crystal  symmetry  system  theory  result
ZrCoNi2Al4  P4/mmm  at the lattice parameters of TiCoNi2Al4  PBEsol+DMFT  largest screened d-shell local moment in the paramagnetic phase 0.339 μ_B; maximum instantaneous local moment of a d shell 1.495 μ_B; quasiparticle mass renormalization 1.276
Fe6C3N2  R-3m  -  PBEsol+DMFT  largest screened d-shell local moment in the paramagnetic phase 0.551 μ_B; maximum instantaneous local moment of a d shell 1.925 μ_B; quasiparticle mass renormalization 1.612
BaInVF6  P312  -  PBEsol+DMFT  largest screened d-shell local moment in the paramagnetic phase 1.970 μ_B; maximum instantaneous local moment of a d shell 2.083 μ_B
Mn2GeAl  P4/mmm  -  PBEsol+DMFT  largest screened d-shell local moment in the paramagnetic phase 1.234 μ_B; maximum instantaneous local moment of a d shell 2.231 μ_B; quasiparticle mass renormalization 2.527
V2B  I4/mcm  -  PBEsol+DMFT  largest screened d-shell local moment in the paramagnetic phase 0.085 μ_B; maximum instantaneous local moment of a d shell 1.811 μ_B; quasiparticle mass renormalization 1.209
Ba2NiAl  R3m  at the lattice parameters of Ba2PtAl  PBEsol+DMFT  largest screened d-shell local moment in the paramagnetic phase 0.070 μ_B; maximum instantaneous local moment of a d shell 0.930 μ_B; quasiparticle mass renormalization 1.087
Ti3TaMg2C2  P3m1  -  PBEsol+DMFT  largest screened d-shell local moment in the paramagnetic phase 0.156 μ_B; maximum instantaneous local moment of a d shell 1.589 μ_B; quasiparticle mass renormalization 1.100
Ag3Ni2F7  I4/mmm  at 16 GPa  PBEsol+DMFT  largest screened d-shell local moment in the paramagnetic phase 1.909 μ_B; maximum instantaneous local moment of a d shell 1.932 μ_B